Computed values

Calculations on CoPdSi2 (space group Pmc21, no. 26) with PBE yield a mean atomic volume of 13.3 Å³ per atom.
With PBE, we obtain for TiV2Au5 (space group Ibam) a mean atomic volume of 16.9 Å³ per atom.